Calculated properties

3C-SiC (F-43m) with V on 3.12% of the C sites (1.5×10²¹ cm⁻³), periodic array of neutral dopants, at the undoped r2SCAN lattice, site symmetry 3m, no spin-orbit coupling
functional: DFT-r2SCAN
remark: not checked against measurements; its carriers are neither clearly free nor bound; the valence band edge is ill-defined
shift on doping of the lowest level into which the valence band edge splits (majority spin): -0.313 eV
spectral weight of the lowest level into which the valence band edge splits (majority spin): 65 %
shift on doping of the second-lowest level into which the valence band edge splits (majority spin): 0.508 eV
spectral weight of the second-lowest level into which the valence band edge splits (majority spin): 22 %